Formula & Space group & System & Method & Remark & Result & expt. \\
\hline
gas-phase abstraction Sc(acac)3 + H → Sc(CH3C(O)CHC(CH2)O)(acac)2 + H2 & - & acac: acetylacetonate & r2SCAN-D4//ωB97X-D3(BJ) & the same calculation in ωB97M-V missed its lab check on transition metals' reaction enthalpies & reaction enthalpy ΔHr (298 K) -57.0 kJ/mol & - \\
diamond-cubic Ge & Fd-3m & Hg on Ge's site, in its lowest form at each charge & hybrid DFT (HSE06) & the spin is unsure & (0/-) acceptor level above the valence band 0.12 eV; pressure coefficient of the energy separation from the VBM up to the (0/-1) level 2 meV/GPa; ∂(E_CBM − ε(0/-1))/∂P 49 meV/GPa & Ge (Fd-3m): defect level above the valence band = 0.09 eV (for Hg, acceptor) \\
H abstraction from BH3* forming BH2* and H* on Ru(10-15) functionalized with 1.8 acac per nm² & - & 1.69 nm² cell, acac: acetylacetonate & rev-vdW-DF2 & not checked against measurements & ΔEr (each adsorbed species calculated separately) -0.73 eV & - \\
NbAl3 & I4/mmm & vacancy-assisted Si migration, on Al's site, paired with a vacancy of Al & DFT (r2SCAN) & this method missed its lab check & Ea for diffusion at constant cv 0.93 eV & - \\